{"formula": "TiN (100) (bare starting surface, added oxygen coverage 8.4 nm⁻²)", "case": "recoil ejection of TiO4 from the surface, kick along the outward normal to the group TiO4 as a whole with ligands that it shared with its neighbours, which has 1 Ti-N and 4 O-Ti bonds to the surface and whose Ti lies 0.25 Å below the highest atom, 0.71 nm² cell at 0 K, one trajectory after a recoil of 29.64 eV", "xc": "r2SCAN molecular dynamics", "pull-back force on TiO4 at 114.72 fs [eV/Å]": 0.57}